DFT results

Formula	Symmetry	Case	Theory	Remark	Result	measured
La4Zn4SiGe3	#5	-	HSE12	-	density of electronic states g(E) within roughly 0.4 eV on either side of the Fermi level 0.342 states/eV per atom	-
RhCo6Pt	#187	-	DFT-PBEsol	-	elastic tensor component C44 105.6 GPa; Poisson's ratio ν_H in the Hill approximation 0.309; speed of sound (longitudinal, polycrystalline) 5.744 km/s; transverse elastic wave velocity in the polycrystal 3.022 km/s; Θ_D (elastic) 445.4 K	-
FeCuSi	#194	-	PBEsol+DMFT	not the ground state	largest lasting magnetic moment of any d shell in the paramagnetic regime 0.807 μB; largest equal-time local magnetic moment of any d shell 1.866 μB; quasi-particle mass in units of the bare band mass 2.129	-
CaLa3Pt2Si2	#8	-	DFT-PBEsol	-	ΔE_f -0.9 eV/atom	-
CaSnN2	P4/nmm	-	DFT-r2SCAN	doubtful	directionally averaged hole effective mass (harmonic mean) 0.659 m0	-
Mg3Cd2HgSe6	P3m1	-	DFT-r2SCAN	-	atomic volume 28 Å³ per atom	-
carbon (C)	#12	uniaxial [100] strain of +1%, laterally clamped	DFT-HSE06	-	average electron effective mass 0.43 m0	unstrained C (diamond, Fd-3m): electron mass = 0.386 m_e (single crystal, conductivity, time-resolved cyclotron resonance)
Hf2Ta3Al6	#65	-	PET-OMAD-S (machine-learned potential)	-	lowest Γ-point phonon frequency excluding acoustic modes (imaginary reported as negative) 51.98 cm^-1	-